crystal; symmetry; case; theory; result
rhombohedral Nb4Ba5LiO15; R-3m; -; HISS; density of states within about 0.4 eV of the Fermi level 0.142 states/eV per atom
HfNb3CN2; Imm2; (100) surface, 11.0 Å film; DFT (PBEsol); calculated band gap 0.00 eV
trigonal Al3Cu7Ru2; P3m1; -; DFT (PBEsol); "density of states within about 0.4 eV of the Fermi level 0.503 states/eV per atom; shear modulus (Hill average) 41.58 GPa; Young's modulus (Hill average) 115.3 GPa; elastic constant C11 293.5 GPa; elastic constant C12 121.8 GPa; elastic constant C13 97.21 GPa"
MoW2; -; (101)-oriented film, approximately 12 Å thick, {310} in cubic notation, with vanadium replacing the outermost tungsten; DFT (PBEsol); work function 3.88 eV
rhombohedral BiCuSeTe; R-3m; two-dimensional (2D) nanosheet, 1L; r2SCAN+rVV10; ionization potential 5.23 eV
tetragonal Tl5Te3; I4/mcm; substitutional S impurity at the Te site (S_Te) (10-fold site), on 1 of 12 sublattice sites; DFT (PBEsol); density of states within about 0.4 eV of the Fermi level 0.355 states/eV per atom
rhombohedral GaSc2Y2N5; R3m; neutral native N interstitial (N_i), 30-atom cell, chemical potentials of the pure elements; DFT (r2SCAN); defect formation energy 2.29 eV
monoclinic Zn6S3Se2Te; Cm; substitutional Sb impurity at the S site (Sb_S) (site 2 of 3), on 1 of 9 sublattice sites; r2SCAN+D3(BJ); substitution energy 3.00 eV